r2SCAN meta-GGA predicts that substitutional Co on the C site at the 30° Shockley partial dislocation in C (Fd-3m, cubic) (Burgers vector 1/6⟨112⟩, line along ⟨110⟩, glide plane (111), core structure: glide set, with its core atoms paired along the line, one defect per 10.1 Å of line) has a distance between Co and its closest neighboring atom at the core, charge -1 of 1.74 Å, a Löwdin atomic charge of Co at the dislocation core (defect charge state -1) of 0.81 e, a distance from the dislocation core center to the most stable site, q = -1 of 1.6 Å and an excess Voronoi volume of its most stable site in the clean dislocation core, for charge state -1 of 7.0 %.
r2SCAN meta-GGA gives Co interstitial in a-Hf2Si2O5N2 (charge state +3, ground-state site in each structural model, averaged over models) (remark: this method missed its lab check; a learned potential made the glass; charge or spin leaves the guest in some cells) a minimum interatomic distance to Co of 1.94 Å.
r2SCAN meta-GGA gives substitutional Co on the Si site at the 30° Shockley partial dislocation in Si (Fd-3m, cubic) (Burgers vector 1/6⟨112⟩, line along ⟨110⟩, glide plane (111), core structure: glide set, with its core atoms paired along the line, one defect per 15.4 Å of line) a nearest-neighbor distance of Co in bulk, q = -1 of 2.25 Å, a Löwdin charge of Co in the bulk, charge state -1 of 0.56 e and a Hirshfeld-projected atomic moment of cobalt in the bulk for defect charge -1 of 1.36 μ_B.
r2SCAN meta-GGA gives an extra Co atom in amorphous La2Hf2O7 (charge 0, mean over cells' lowest sites) (remark: this method missed its lab check; a learned potential made the glass) a minimum interatomic distance to Co of 1.79 Å.